Computed values

1. a-InGaZnO4, In atom (bonded to 5 O; to 6 O without the defect; 2.43 Å from the defect) at an O vacancy (charge +2; the missing O was bonded to 2 In and 1 Zn; nearest metals Zn at 2.1 Å, In at 2.2 Å, In at 2.4 Å, Ga at 3.1 Å and Ga at 3.4 Å): r2SCAN meta-GGA (remark: such values missed their lab check, which had only other elements; a learned potential made the glass) QCC C_Q for In-115 222 MHz, ηQ 0.81